Computed values

rigid-ion Morse (force field) predicts that Sr4CaO5 (I4/m) has a lowest optical-branch frequency at the BZ center (negative for an imaginary mode) of 126.1 1/cm. r²SCAN+D3(BJ) gives HfNbPtS6 (P3m1) (+2% uniaxial strain along [11-20]) an a-axis length of 3.518 Å, a unit-cell edge length c of 16.87 Å, a mass density of 5.977 g cm⁻³, an average distance from each atom to its closest neighbor of 2.460 Å, a minimum first-shell distance around Hf of 2.506 Å and a longest Hf–X distance (X = first-shell neighbor) of 2.523 Å. HSE06 gives CaInSeS (R3m) a theoretical VBM–CBM gap of 0.00 eV. HSE06+D3(BJ) predicts that TiSe2 (P63mc) (-3% biaxial strain in the (0001) plane, other dimensions held) has an electronic DOS in a window of about ±0.2 eV centered on the Fermi energy of 0.196 states/eV per atom. PET-MAD-S 1.6 (machine-learned potential) gives CsBrF2 (R-3m) a single-crystal elastic constant C11 of 23.05 GPa, a single-crystal elastic constant C12 of 15.60 GPa, a single-crystal elastic constant C13 of 13.30 GPa, a single-crystal elastic constant C33 of 10.33 GPa and a single-crystal elastic constant C44 of -2.58 GPa. EAM (force field) gives the Fe-Co-Pd-Ni compound Fe2CoPd3Ni2 (R3m, no. 160) a shear modulus (VRH average) of 51.35 GPa, a VRH Young's modulus of 139.1 GPa, a single-crystal elastic constant C11 of 250.3 GPa, a single-crystal elastic constant C12 of 125.0 GPa, a single-crystal elastic constant C13 of 104.9 GPa and a single-crystal elastic constant C33 of 267.4 GPa. PET-MAD-S 1.6+D3(BJ) (machine-learned potential) predicts that HRhS2 (Pmn21, no. 31) has an atomic volume of 15.8 Å3/atom. LDA predicts that niobium(IV) fluoride (I4/mmm, no. 139) (ε_biax = +2% in the (001) plane) has a theoretical VBM–CBM gap of 0.00 eV. HSE06 gives RbSc5Te4Se4 (Cm, no. 8) (ε_biax = +3.6% in the (001) plane) a theoretical min. direct gap of 1.691 eV. LDA predicts that lithium monoboride (P63/mmc, no. 194) (lattice parameters set to RhB values) has an electronic DOS in a window of about ±0.2 eV centered on the Fermi energy of 0.544 states/eV per atom and an avg. Fermi velocity vF of 5.413 10⁵ m/s. PBEsol gives Pt5CuSi (P4/mmm) a lowest optical-branch frequency at the BZ center (negative for an imaginary mode) of 59.18 1/cm. r²SCAN-L predicts that V3Ir3Ge2Si (P-62m, no. 189) has a magnetization M of 0.63 μ_B/atom. TASK gives the Cr-Al compound Cr4Al3 (I4/mmm, no. 139) (ε_biax = +1.6% in the (001) plane, all other strains zero) (remark: doubtful) an electronic DOS in a window of about ±0.2 eV centered on the Fermi energy of 0.485 states/eV per atom, a DOS spin polarization near EF of 18.02 % and a highest spin moment of any atom of 3.139 μ_B. HISS gives hexagonal dipalladium silicide (ε_biax = -1% in the (11-20) plane) an electronic DOS in a window of about ±0.2 eV centered on the Fermi energy of 0.152 states/eV per atom, a strain energy of 1.501 meV per atom and an average of the two in-plane principal stresses (tension taken as positive) of -1.825 GPa. HSE06 predicts that YZrFeGe2 (C2/m) has an atomic volume of 18.0 Å3/atom. PBEsol gives La2Pd4GeSb3 (P-4m2) an atomic volume of 21.4 Å3/atom.